1. Fe7V3O16 in Cm: r²SCAN+U magnetization M 0.8 μB per atom
2. monoclinic Te₄O₁₁F₂ in #15: r2SCAN average volume per atom 12 A^3/atom